First-principles data

At the PBEsol ΔSCF on r2SCAN+rVV10 geometries level, a surface Mo atom (bonded to 10 Mo, and to O of the adsorbate; level with the adsorbate-free surface's top heavy atom) beside intact adsorbed MoO2Cl2 on clean Mo(110) surface (adsorbate coverage of 0.89 per nm²) (remark: its lab check passed, but had no case like this; partly dissociated, with a bond stretched by over 18%; at best metastable, as a reacted form is lower) shows a core-level Mo 3d5/2 binding energy (from the Fermi level, calibrated to one measured line) of 227.91 eV and a core-level Mo 3d5/2 binding-energy shift (relative to the substrate's own line) of 0.01 eV.